First-principles data

- CoPSe (Pbca), (010) surface, ending in Se over CoP, from the bulk band edges: DFT (r2SCAN) ionization energy 5.58 eV
- GeF2 (germanium(II) fluoride) (Pnma), (120) facet, F-terminated, with Ge beneath, from the bulk band edges: hybrid DFT (HSE06) ionization energy 7.64 eV
- CdC10N2H8I2 (Cmmm), (021) surface, ending in 4 H over C4I, from the bulk band edges: r2SCAN+rVV10 ionization energy 5.96 eV
- TaMoO4 (tantalum molybdenum oxide) (Cmmm), (111) facet, terminated by 2 O, with TaMo beneath, from the bulk band edges: r2SCAN+U ionization energy 5.39 eV
- In2(CN2)3 (R-3c), (01-12) surface, ending in N over C, from the bulk band edges: hybrid DFT (HSE06) ionization energy 7.26 eV
- C14H10AgN5O3S2(001) slab (P2/c), H-terminated, with N beneath, from the bulk band edges: r2SCAN+rVV10 ionization energy 5.87 eV
- Ba5Se4S (Immm), (001) surface, ending in half a plane of BaSe over BaSe and BaS, from the bulk band edges: hybrid DFT (HSE06) ionization energy 4.92 eV
- PbFe2(AsO4)2(OH)2(20-1) slab (C2/m), O-terminated, with O, As, H and O beneath, from the bulk band edges: hybrid DFT (HSE06) ionization energy 9.24 eV
- C2H3KS3(001) slab (P2_1/c), S-terminated, with H beneath, from the bulk band edges: r2SCAN+rVV10 ionization energy 5.52 eV
- K2Mg2Si2O7(0001) slab (P-31m), terminated by half a plane of K2O, with Si beneath, from the bulk band edges: DFT (r2SCAN) ionization energy 4.76 eV
- BaWS4 (barium tungsten sulfide) (P2_1/c), (011) facet, S-terminated, with S, Ba, W and S beneath, from the bulk band edges: hybrid DFT (HSE06) ionization energy 6.59 eV
- HgAs2 (P-3m1), (0001) surface, ending in Hg over As, from the bulk band edges: r2SCAN+rVV10 ionization energy 4.71 eV
- Ba3FeN3 (barium iron nitride) (P6_3/m), (10-11) facet, Ba-terminated, with Ba and N beneath, from the bulk band edges: DFT (r2SCAN) ionization energy 1.91 eV
- NaFeMo2O8 (sodium iron double molybdate) (C2/c), (100) facet, O-terminated, with MoO and O beneath, from the bulk band edges: r2SCAN+U ionization energy 9.69 eV
- BiTaO4 (bismuth orthotantalate) (Pnc2), (010) facet, O-terminated, with O and BiTa beneath, from the bulk band edges: hybrid DFT (HSE06) ionization energy 7.41 eV
- SrZnPF(100) slab (P4/nmm), SrZnPF-terminated, with SrZnPF beneath, from the bulk band edges: hybrid DFT (HSE06) ionization energy 4.07 eV
- AgGaTeSe(011) slab (I2_12_12_1), Se-terminated, with Ga beneath, from the bulk band edges: r2SCAN+rVV10 ionization energy 5.49 eV
- ordered Cu2Hg0.6Zn0.4SnS4(20-1) slab (C2), terminated by S (out of CuS2), with Zn, S, Cu, S, Sn, CuS2, Hg, CuS2, Sn, S, Cu, S, Zn, CuS2 and Sn beneath, from the bulk band edges: hybrid DFT (HSE06) ionization energy 6.05 eV
- Cd2Si2AsP3 (C2), (100) surface, ending in half a plane of AsP over CdSi, from the bulk band edges: DFT (r2SCAN) ionization energy 5.67 eV
- NdN (neodymium mononitride) (Fm-3m), (311) facet, terminated by half a plane of Nd, with N beneath, from the bulk band edges: DFT (r2SCAN) (remark: 4f levels left out) ionization energy 2.42 eV
- Ba5Bi3O (I4/mcm), (100) surface, ending in 2 Ba over Bi, from the bulk band edges: r2SCAN+rVV10 ionization energy 2.05 eV
- Ca4Mg[B4O6(OH)6](CO3)2 (C2/m), (110) surface, ending in O over H, from the bulk band edges: r2SCAN+rVV10 ionization energy 6.11 eV
- MnTaO4 (manganese tantalum oxide) (P2/c), (011) facet, O-terminated, with Mn beneath, from the bulk band edges: r2SCAN+U ionization energy 6.00 eV
- Sr3Pt2O6 (strontium platinum oxide) (C2/c), (010) facet, Sr2O2-terminated, with Sr beneath, from the bulk band edges: hybrid DFT (HSE06) ionization energy 4.06 eV
- SrHf4(AsO4)6(10-14) slab (R-3), O-terminated, with Hf2O2 beneath, from the bulk band edges: DFT (r2SCAN) ionization energy 7.89 eV
- Tb3Cu3Sb4 (terbium copper antimonide) (I-43d), (211) facet, Cu-terminated, with Sb beneath, from the bulk band edges: hybrid DFT (HSE06) (remark: 4f levels left out) ionization energy 5.23 eV
- AgCuAl2Te4 (silver copper aluminum telluride) (I-4), (101) facet, Ag-terminated, with Te beneath, from the bulk band edges: hybrid DFT (HSE06) ionization energy 5.41 eV
- Ag2B2SeS3 (C2), (001) surface, ending in S over B, from the bulk band edges: DFT (r2SCAN) ionization energy 5.90 eV
- ordered CdSe0.5S0.5(11-20) slab (P3m1), Cd2SeS-terminated, with Cd2SeS beneath, from the bulk band edges: hybrid DFT (HSE06) ionization energy 6.30 eV
- SrGe7P12(11-20) slab (R-3), Ge-terminated, with P beneath, from the bulk band edges: DFT (r2SCAN) ionization energy 4.93 eV
- CuTiF6 (copper(II) hexafluorotitanate) (P-1), (100) facet, terminated by half a plane of Cu, with F beneath, from the bulk band edges: hybrid DFT (HSE06) ionization energy 10.13 eV
- FeMo3S4 (iron molybdenum sulfide) (P-1), (100) facet, Fe-terminated, with S beneath, from the bulk band edges: DFT (r2SCAN) ionization energy 4.94 eV